Simulation summary

At the r²SCAN with HSE06 band edges level, a substitutional F impurity at the O site in TiHfO$_{4}$ in #2 (site 2i at 0.22 0.08 0.88) shows a number of unpaired electrons per defect of charge +1 of 0.00 and a number of unpaired electrons per defect of charge 0 of 1. At the r²SCAN with HSE06 band edges level, a substitutional Co impurity at the Ca site in walstromite (Ca$_{2}$BaSi$_{3}$O$_{9}$) (site 2i at 0.27 0.22 0.49) shows a number of unpaired electrons per defect of charge +2 of 3, a number of unpaired electrons per defect of charge +1 of 4, a number of unpaired electrons per defect of charge 0 of 3 and a number of unpaired electrons per defect of charge -1 of 2. According to r²SCAN with HSE06 band edges, a substitutional Al impurity at the Zn site in Zn$_{4}$P$_{6}$N$_{12}$S in #217 has a number of unpaired electrons per defect of charge +1 of 0.00, a number of unpaired electrons per defect of charge 0 of 1 and a number of unpaired electrons per defect of charge -1 of 0.00. At the r²SCAN+rVV10 with HSE06 band edges level, a substitutional Mn impurity at the In site in AlInSb$_{2}$ in #160 (remark: further charges may be stable) shows a number of unpaired electrons per defect of charge -1 of 5. According to r²SCAN+rVV10 with HSE06 band edges, a H interstitial defect in AgC$_{6}$F$_{5}$ in #63 has a number of unpaired electrons per defect of charge +1 of 0.00, a number of unpaired electrons per defect of charge 0 of 1 and a number of unpaired electrons per defect of charge -1 of 0.00. At the r²SCAN+rVV10 with HSE06 band edges level, a substitutional C impurity at the N site in PtN$_{2}$S$_{2}$ in #12 shows a number of unpaired electrons per defect of charge +1 of 0.00, a number of unpaired electrons per defect of charge 0 of 1 and a number of unpaired electrons per defect of charge -1 of 0.00. At the r²SCAN+rVV10 with HSE06 band edges level, a substitutional Co impurity at the B site in h-BN shows a number of unpaired electrons per defect of charge +1 of 1, a number of unpaired electrons per defect of charge -1 of 3 and a number of unpaired electrons per defect of charge -2 of 2. At the r²SCAN with HSE06 band edges level, interstitial La in orthorhombic LaInO3 in Pnma (remark: further charges may be stable) shows a number of unpaired electrons per defect of charge +3 of 0.00, a number of unpaired electrons per defect of charge +2 of 1 and a number of unpaired electrons per defect of charge +1 of 0.00.